Crystal; Space group; System; Functional; Remark; Volume [Å³/atom]
ordered NiGe0.25Si0.75; Pm, no. 6; at 4 GPa; GFN1-xTB (tight binding); doubtful: it relaxed to a cell whose proportions differ from the given one's by over 8%; 13.3
ScCu2InS4; I-4, no. 82; -; MACE-MPA-0 (machine-learned potential); -; 21.7